First-principles data

Formula; Symmetry; Case; Method; Remark; Result
ZnRhF5(11-1) surface; C2/c, #15; terminated by half a plane of Rh over F, from the bulk band edges; HSE06; -; conduction band minimum below the vacuum level 5.21 eV
LaIr2Ga2(103) surface; I4/mmm, #139; terminated by Ir over Ga; r²SCAN; -; tensile surface stress τ averaged over in-plane directions -0.5 N/m
InSb2S4Cl; C2/m, #12; antisite sulfur on the chlorine sublattice (S_Cl), in the growth that favours it most; r2SCAN+rVV10 with HSE06 band edges; -; "E_form at the VBM (q = +1) 1.35 eV; E_form at the VBM (q = 0) 1.22 eV; E_form at the VBM (q = -1) 1.24 eV"
BaZnP2O7; P-1; Ba vacancy; r2SCAN with HSE06 band edges; further charges may be stable; "ZPL position for electron capture by a center of charge -1 4.50 eV; relaxation energy for electron capture in charge state -1 1.40 eV; mean phonon energy ħω for electron capture at q = -1 91 meV; classical barrier for nonradiative electron capture in the -1 charge state 1.72 eV; peak emission energy Eem for electron capture at charge -1 (if radiative) 3.10 eV; FWHM at room temperature of the luminescence from electron capture by a centre of charge -1 0.87 eV"
Ba2ZnSi2O7(001) surface; C2/c, #15; terminated by O over Ba and SiO, from the bulk band edges; r²SCAN; -; conduction band minimum below the vacuum level 1.49 eV
NaYRuH6; F-43m, #216; antisite ruthenium on the yttrium sublattice (Ru_Y), in the growth that favours it most; r2SCAN with HSE06 band edges; further charges may be stable; formation energy ΔEf with the Fermi level at the center of the bandgap 7.00 eV
Mn3As2; C2/m; (101) surface, ending in As over As and 2 Mn; r²SCAN; -; μ_loc (topmost Mn atoms) 4.10 μ_B
α-PbO2-type magnesium fluoride(010) surface; -; terminated by 2 F over Mg, from the bulk band edges; HSE06; -; conduction band minimum below the vacuum level 0.81 eV
Gd(NO3)(OH)2; P21, #4; -; r2SCAN+rVV10; -; "monolayer electron affinity χ 4.19 eV; out-of-plane distance between a layer's outermost nuclei 8.85 Å; d_interlayer (bulk) 7.61 Å; shortest interatomic distance between layers 1.85 Å"
Bi3AsTe3(001) surface; P21/m, #11; terminated by Te over BiTe; r2SCAN+rVV10; -; surface formation energy 0.25 J/m2
polar orthorhombic zirconia; -; molybdenum-on-zirconium substitution (Mo_Zr); DD-RSH-CAM; further charges may be stable; "ZPL position for electron capture by a center of charge +1 3.53 eV; relaxation energy for electron capture in charge state +1 1.06 eV; mean phonon energy ħω for electron capture at q = +1 79 meV; Huang–Rhys factor (lower bound) for electron capture in the +1 charge state 13.4; classical barrier for nonradiative electron capture in the +1 charge state 1.44 eV; peak emission energy Eem for electron capture at charge +1 (if radiative) 2.47 eV"
Mo0.75Mn0.25O2; P42/mnm, #136; disordered solid solution; r2SCAN+U; -; "mixing energy -21.2 meV atom⁻¹; solid-solution interaction parameter W -0.339 eV per shared site; total spin moment per atom 0.75 μB/atom; volumetric mass density 5.79 g/cm3; unit-cell volume increase over the Vegard value 2.8 %"
Ir3Si; I4/mcm, #140; single cobalt impurity atom; r²SCAN; it replaces Ir; "ΔH_soln (at solute saturation) 0.26 eV; volume difference relative to the pure host -1.9 Å³ per solute atom; magnetic moment of the solute atom 1.8 μ_B"
Ca4SiN4; P21/c, #14; lithium-on-calcium substitution (Li_Ca), site 4e at 0.35 0.65 0.23; DD-RSH-CAM; -; "(0/-1) CTL above the VBM 1.08 eV; (0/-1) CTL below the CBM 1.85 eV"
Mn2CoGe; Imm2; neutral Co vacancy, Co-rich; r²SCAN; -; change in net magnetisation 1.2 μ_B
triclinic tungsten trioxide; -; neutral vacancy on the tungsten sublattice (V_W), site 2i at 0.24 0.02 0.28, W-rich; r²SCAN; -; change in net magnetisation 0.0 μ_B